bare Ru(0001), reaction [C4H7O]* + Hf(MeCp)2Me(OMe) → Me* + [C4H7O]Hf(MeCp)2(OMe)* (Hf(MeCp)2Me(OMe) = methoxo(methyl)bis(methylcyclopentadienyl)hafnium) at a full inhibitor layer of butanal (bound by butanal → C4H7O* + ½ H2; 3.8 per nm²), 1.57 nm² cell / r²SCAN+rVV10 (remark: an unconfirmed saddle) / q_Bader of the reacting Ru atom at the transition state: 0.25 e / q_Bader of the reacting O atom at the transition state: -1.14 e / q_Bader of the reacting Hf atom at the transition state: 2.24 e / q_Bader of the reacting C atom at the transition state: -0.45 e